DFT results

α-cristobalite SiO2(101) with 4.9 single silanols per nm², etch step (*O)3Si(SH) + HF(g) → (*O)3SiF + H2S(g) (HF replacing SH), 1.63 nm² cell / r2SCAN+rVV10 / top of the slab's occupied states relative to vacuum at the end of the step, with any evolved gas removed -8.16 eV / E_LUMO of the reacted slab (E_vac = 0, any gas product removed) -1.57 eV / shift in the out-of-plane dipole per cell relative to the pre-step surface (positive toward vacuum, after reaction and loss of any volatile product) 0.10 e Å
(2×1) Si(100) with one hydrogen atom chemisorbed on each atom of the surface dimers, etch step (*Si)2(*SiH)SiH + H(g) → (*Si)2SiH2 + *SiH• (H• breaking the Si-Si dimer bond; biaxially strained by -2%), 1.14 nm² slab model / r2SCAN+rVV10 (remark: its k-points omit Γ, so the gap may be too wide) / E_HOMO (slab, before reaction, vs. vacuum) -5.05 eV / lowest unoccupied level of the slab relative to the vacuum level before reaction -3.39 eV
amorphous Si3N4 substrate covered with NH2 at 4.3 per nm² and NH at 4.3 per nm², etch step (*N)2(*NH)Si(NH2) + HF(g) + HF(g) → (*N)(*NH)SiF(NH2) + *NH + HF(g) (HF breaking the Si-N back bond (to *N), with a second HF as the proton's relay), initial coordination shell of the reacting Si: 4 N at 1.71, 1.71, 1.81 and 1.85 Å, scissile bond 1.81 Å, supercell area 1.16 nm² / r2SCAN+rVV10 (remark: its edge-sharing tetrahedra may be unusually reactive; one patch of a glass that a learned potential made; one site of one small amorphous model; the surface is metastable, as it has a lower form) / top of the slab's occupied states relative to vacuum at the end of the step, with any evolved gas removed -4.66 eV / E_LUMO of the reacted slab (E_vac = 0, any gas product removed) -0.94 eV / shift in the out-of-plane dipole per cell relative to the pre-step surface (positive toward vacuum, after reaction and loss of any volatile product) -0.04 e Å
OH-terminated amorphous Al2O3 (7.2 OH nm⁻²), full inhibitor layer of isopropanol (bound by iPrOH + OH* → C3H7O* + H2O), surface cell area 1.11 nm², 3.6 molecules nm⁻² / r2SCAN+rVV10 (remark: one patch of a glass that a learned potential made; the slab has a lower form) / slab E_HOMO (vacuum level = 0) -5.92 eV / lowest unoccupied level of the slab relative to vacuum -1.99 eV
initially bare Ge(100), with buckled dimers (p(2×2)), after adsorbing 7.8 F per nm², 1.28 nm² cell / r2SCAN+rVV10 (remark: a rebuilt layer, which a real surface needn't reach; this method missed its lab check on level shifts) / vacuum-referenced valence-band maximum (VBM) of the slab -6.93 eV / LUMO energy of the slab with respect to the vacuum level -5.63 eV
amorphous TiO2 with 4.1 OH per nm², inhibitor layer of butylphosphonic acid (bound by BuPO3H2 + OH* → PC4H10O3* + H2O), 1.46 nm² cell, 0.7 molecules per nm² / r2SCAN+rVV10 (remark: one patch of a glass that a learned potential made) / slab E_HOMO (vacuum level = 0) -7.36 eV / lowest unoccupied level of the slab relative to vacuum -4.18 eV
4H-SiC(0001), with one H on each top Si atom, etch step (*C)3SiH + OH(g) → (*C)3Si• + H2O(g) (OH• taking H), 0.98 nm² cell / r2SCAN+rVV10 (remark: on the hexagonally stacked one of this polytype's two terraces) / E_HOMO (slab, before reaction, vs. vacuum) -6.13 eV / lowest unoccupied level of the slab relative to the vacuum level before reaction -3.29 eV / top of the slab's occupied states relative to vacuum at the end of the step, with any evolved gas removed -5.37 eV / E_LUMO of the reacted slab (E_vac = 0, any gas product removed) -3.63 eV
amorphous HfO2 with 6.7 F per nm², 1.19 nm² cell / HSE06-D3(BJ)//r2SCAN+rVV10 (remark: one patch of a glass that a learned potential made; the surface is metastable, as it has a lower form) / vacuum-referenced valence-band maximum (VBM) of the slab -7.78 eV / LUMO energy of the slab with respect to the vacuum level -2.34 eV
bixbyite In2O3(111) with 3.4 bridging OH nm⁻², after Cl substitution of 2.3 OH nm⁻², A = 1.78 nm² per surface cell / HSE06//r2SCAN+rVV10 / vacuum-referenced valence-band maximum (VBM) of the slab -7.77 eV / LUMO energy of the slab with respect to the vacuum level -4.95 eV